Q: What does r²SCAN give for Ti3Ni2Ir (Cmmm)?
A: The ρλ product along the least favorable axis is 27.2 ×10⁻¹⁶ Ω m².

Q: What does r²SCAN give for Sc2CrAl3 (P63/mmc)?
A: The ρλ product along the least favorable axis is 44.0 ×10⁻¹⁶ Ω m² and the spin polarization of the current is -37 %.

Q: What does r²SCAN give for Ba4Mg3Ag (P4/mmm)?
A: The ρλ product along the least favorable axis is 21.1 ×10⁻¹⁶ Ω m².

Task: estimate the r²SCAN result for CaN2 (I4/mmm).
Answer: ρλ product along the least favorable axis 188 ×10⁻¹⁶ Ω m²

Task: estimate the r²SCAN result for LaCu2GeN (Cmcm).
Answer: ρλ product along the least favorable axis 20.5 ×10⁻¹⁶ Ω m²

Q: What does r²SCAN give for MgZr3Pd12 (P4/mmm)?
A: The ρλ product along the least favorable axis is 45.6 ×10⁻¹⁶ Ω m².

Task: estimate the r²SCAN result for Zr4RhPd (P4/mcc).
Answer: ρλ product along the least favorable axis 17.4 ×10⁻¹⁶ Ω m²

Q: What does r²SCAN give for CaNi2B2 (C2/c)?
A: The ρλ product along the least favorable axis is 87.6 ×10⁻¹⁶ Ω m².

Q: What does r²SCAN give for NiIr4In5 (P4/mmm)?
A: The ρλ product along the least favorable axis is 15.1 ×10⁻¹⁶ Ω m².

Task: estimate the r²SCAN result for Na5IrO6 (C2/m).
Answer: ρλ product along the least favorable axis 79.0 ×10⁻¹⁶ Ω m² and spin polarization of the current 100 %

Q: What does r²SCAN give for Co2Ni9Pd (P4/mmm)?
A: The ρλ product along the least favorable axis is 7.50 ×10⁻¹⁶ Ω m² and the spin polarization of the current is 58 %.

Task: estimate the r2SCAN+rVV10 result for Sr7Bi3N2 (Cmmm).
Answer: ρλ product along the least favorable axis 80.4 ×10⁻¹⁶ Ω m²